First-principles data

We ran GGA-PBEsol on the (001) surface of NbPS (Immm) (17.9 Å film) and found that its E_vac − EF is 5.10 eV.

When the (0 1 0) Ti5Nb surface (Cm) (4.3 Å film) is calculated with r²SCAN, the E_vac − EF is 3.43 eV.

We ran GGA-PBE on the (0001) MoSn2 surface (P6222) (12.3 Å film) and found that its E_vac − EF is 4.35 eV.

We ran r²SCAN on the (100) surface of CrPAs (C2/m) (7.3 Å film) (remark: doubtful) and found that its E_vac − EF is 4.70 eV.

When the (110) surface of FePtNi2 (Pmmm) (8.4 Å film) is calculated with GGA-PBEsol, the E_vac − EF is 5.25 eV.

When a film, in (100) orientation, of TaW (about 10 Å thick) is calculated with r²SCAN, the E_vac − EF is 4.00 eV.

We ran GGA-PBEsol on a film, in (010) orientation, of ordered Ta0.25Nb0.75Ru (about 12 Å thick (on the ordered crystal's own axes), with V for the outermost Nb) and found that its E_vac − EF is 4.74 eV.

We ran GGA-PBE on the (0 0 1) α-Sr2VO4 surface (6.4 Å film) and found that its E_vac − EF is 1.83 eV.